Simulation summary

crystal	symmetry	system	functional	remark	energy of substitution [eV]
GeSi3	Pm	Ga substituting for Si (site 2 of 9), 1 in 18	PET-OMat-S (machine-learned potential)	-	0.4
hexagonal WMoS2Se2	No. 187	Nb incorporated on the Mo sublattice, 1 in 4	r2SCAN+rVV10	doubtful: it includes the strain energy of another functional's geometry	-0.8
InPbTe2	R-3m	Sn substituting for In, 1 in 7	GGA-PBE	-	0.0
rhombohedral TlPF6	No. 166	Pb incorporated on the Tl sublattice, 1 in 4	GGA-PBEsol	-	2.3
zinc-blende ZnS	F-43m	Se substituting for S, 1 in 16	GGA-PBEsol	-	0.4
Bi2Sb2Se3Te3	-	I substituting for Te (site 2 of 3) in a sheet, 1 in 6	GGA-PBEsol	-	0.0
monoclinic SnSi2Ge3	No. 8	Sb incorporated on the Ge sublattice (site 6 of 6), 1 in 18	r2SCAN+rVV10	-	0.9
monoclinic Pt3NiGeSi3	No. 6	In incorporated on the Si sublattice (next to 2 Ge, 1 Ni and 5 Pt), 1 in 12	GGA-PBEsol	-	0.6
cubic intermetallic Mg2Pb	No. 225	Cu incorporated on the Mg sublattice, 1 in 16	BLYP	doubtful: it includes the strain energy of another functional's geometry	1.0
trigonal CSi3	No. 156	P incorporated on the C sublattice (site 1 of 2), 1 in 8	GGA-PBE	-	-0.4
rhombohedral ordered Mg0.5Zn0.5O	No. 166	Ga incorporated on the Zn sublattice, 1 in 7	GGA-PBE	doubtful: it includes the strain energy of another functional's geometry	1.2
hexagonal strontium aluminum silicide SrAlSi	No. 187	Ga incorporated on the Si sublattice, 1 in 8	PET-OMat-S (machine-learned potential)	-	-0.1